| formula | symmetry | system | functional | remark | result |
|---|---|---|---|---|---|
| Cs2SeBrF6 | Fm-3m | - | DFT-PBEsol | - | density of states within about 0.2 eV of the Fermi level 0.393 states/eV per atom |
| NbAl2 | Fm-3m | - | DFT-r2SCAN | doubtful | density of states within about 0.2 eV of the Fermi level 0.984 states/eV per atom; mean Fermi velocity 4.142 10⁵ m/s |
| Ge2SbGaTe5 | P3m1 | (0001) biaxial strain, ε = +1% | WC | doubtful | density of states within about 0.2 eV of the Fermi level 0.270 states/eV per atom |
| Ga2Hg2Mn | Fmmm | - | DFT-PBE | not the ground state | density of states within about 0.2 eV of the Fermi level 0.466 states/eV per atom; spin polarisation near the Fermi level -64.02 %; largest spin moment on one atom 1.529 μB |
| VTi3Si4 | Pm | under 5 GPa pressure | DFT-PBEsol | - | density of states within about 0.2 eV of the Fermi level 0.518 states/eV per atom |
| SnBi | Pm-3m | - | DFT-PBE | doubtful | density of states within about 0.2 eV of the Fermi level 0.609 states/eV per atom |
| VBiLi2O6 | P4/m | - | DFT (LDA) | doubtful | density of states within about 0.2 eV of the Fermi level 0.096 states/eV per atom |
| Li3ZnSn | R3m | +1.2% uniaxial strain along [0001] | DFT-PBE | - | density of states within about 0.2 eV of the Fermi level 0.216 states/eV per atom; energy relative to the unstrained cell 0.628 meV/atom; uniaxial stress, positive in tension 0.933 GPa |